Computed values

At the PET-OMat-S (machine-learned potential) level, Mg3Cd2BeZn2S8 (Cmm2, orthorhombic) shows a bulk modulus of 61 GPa. At the HSE06@PBE level, an ultrathin sheet of SnPt2S3Se3 (Cm, monoclinic) (2-layer slab) (remark: doubtful) shows an ionization potential of 5.92 eV. According to r²SCAN+SOC, the (1 0 1) facet of Na-Au compound Na2Au (I4/mcm, tetragonal) (thickness t = 10.9 Å) has a density of states within about 0.2 eV of the Fermi level of 0.303 states/eV per atom. At the SevenNet-l3i5 (machine-learned potential) level, the (0 0 1) facet of clinocervantite (SbO2) (thickness t = 6.5 Å) shows a surface energy of 0.89 J/m2.